| Crystal | System | Method | Remark | Binding energy Eb of the iridium 4f7/2 level with respect to the Fermi energy after calibration to one experimental line [eV] | XPS chemical shift of Ir 4f7/2 from the substrate component [eV] | Ir 4f7/2 CLS in the initial-state approximation, relative to the substrate peak [eV] | Final-state (screening) contribution to the Ir 4f7/2 binding energy shift from the substrate line [eV] |
|---|---|---|---|---|---|---|---|
| Ir(111), with a quarter layer of O in fcc hollows (2×2) | surface Ir atom (bonded to 9 Ir, and to Cl of the adsorbate; 1.2 Å below the adsorbate-free surface's top heavy atom) beside intact adsorbed AlCl3, coverage 0.98 per nm² | r2SCAN ΔSCF on r2SCAN+rVV10 geometries | its lab check passed, but had no case like this | 60.44 | -0.37 | -0.42 | 0.05 |